Compound & System & Functional & Remark & ²⁹Si a$_{iso}$ [MHz] & A$_{dip}$(²⁹Si) (A∥ = A$_{iso}$ + 2A_dip) [MHz] \\
\hline
diamond cubic Si & Ag substitutional complexed with a H interstitial (Ag$_{\mathrm{Si}}$–H$_{\mathrm{i}}$), charge -1, spin 1/2, about Cs symmetry, nucleus: Si with 4 Si at 2.36 to 2.37 Å, 2.36 Å from the atom with the most spin, mean of 2 alike & HSE06 & not fully relaxed; the isotropic part lacks core polarization & -17.4 & -3.71 \\